Computed values

interstitial C at the coincidence interface of RuAl(110) with O-terminated α-quartz SiO2(0001), most stable site, one solute atom per 1.26 nm², matched at 10:6 surface cells, rotated by 0°, SiO2 strained by 1.1% and -1% by DFT-r2SCAN (remark: an idealized interface, with no sites tried inside the SiO2; the partner has distorted; may not be fully relaxed; the host has moments that may be an artifact; the interface was relaxed in a higher electronic state) => shortest C-Ru distance from the solute 1.93 Å, shortest C-Al distance from the solute 2.05 Å, Bader charge of the C solute -1.44 e, Voronoi volume of the C solute 14.1 Å³